First-principles data

When sarcopside-type nickel orthophosphate is calculated with r2SCAN+U+rVV10 (remark: the magnetic order is undecided), the site magnetic moment (max.) is 1.72 μB, the saturation magnetic polarisation J$_{s}$ is 0.17 T and the energy of the lowest non-ferromagnetic order relative to the ferromagnetic state is -5 meV per magnetic atom.
We ran HSE on tetragonal Ca$_{3}$O$_{7}$Zr$_{2}$ (space group #139) and found that its computed energy band gap is 4.63 eV.
We ran HSE on orthorhombic As$_{2}$Ba$_{2}$Zn (space group #72) and found that its computed energy band gap is 1.21 eV.
When a tetragonal Ga$_{5}$Ti$_{2}$Zr(1 0 1) slab (space group #139) is calculated with r²SCAN, the γ$_{surf}$ is 1.53 J/m².
We ran r2SCAN+rVV10 on cubic PtSeSn (space group #198) and found that its mean atomic volume is 20.8 Å3/atom.
When β-PbO (space group Pbcm) is calculated with r²SCAN, the electron density-of-states effective mass is 0.85 m₀, the DOS effective mass m$_{d}$* for holes is 7.86 m₀, the average hole effective mass (r2SCAN) is 3.38 m₀, the minimum energy separation to the next conduction band for states near the CBM is 0.00 eV, the smallest principal value of the conduction-band effective mass tensor is 0.24 m₀ and the maximum directional electron effective mass is 0.44 m₀.
When the (31-1) surface of SrAl4O7 (space group C2/c) is calculated with HSE06, as a correction to r2SCAN+rVV10 (remark: about 0.4 eV less on a face of like energy), the IP_HSE06 is 8.05 eV and the electron affinity χ calculated with HSE06 is 2.46 eV.
We ran r2SCAN+rVV10 on orthorhombic CuNaS$_{2}$ (space group #58) and found that its theoretical density is 3.25 g/cm³, its formation energy ΔE$_{cp}$ relative to the most competing phases is 37 meV per atom and its cohesive energy is 3.49 eV per atom.